Computed values

| crystal | case | theory | lowest Wiberg bond order from Hf to the ligand's phenolic O | highest Wiberg bond order from Hf to the ligand's phenolic O | WBI(Hf–OH) | lowest Hf–OH2 Wiberg bond index | largest Hf–O(water) Wiberg bond index |
|---|---|---|---|---|---|---|---|
| [Hf(C6H4O2)2(OH)(H2O)2]⁻ anion in water | pentagonal bipyramidal, singlet, ligand bound by 4 phenolic O; ligand, in any protonation state: catecholate | ωB97M-V/SMD//B3LYP-D4 with no outer waters | 0.54 | 0.57 | 0.81 | 0.29 | 0.31 |